Calculated properties

Task: estimate the PBEsol ΔSCF on r2SCAN+rVV10 geometries result for a surface Mo atom (bonded to H and 10 Mo; level with the adsorbate-free surface's top heavy atom; one of 4 alike) beside reacted H2S (split into S (on Mo) and 2 × H (on Mo)) on pristine molybdenum (110) substrate (coverage 0.89 × 10¹⁴ cm⁻²) (remark: other products may be lower).
Answer: Mo 3d5/2 core-level binding energy (CLBE, Fermi-level reference, aligned to one measured peak) 227.72 eV and Mo 3d5/2 core-level shift with respect to the substrate line -0.17 eV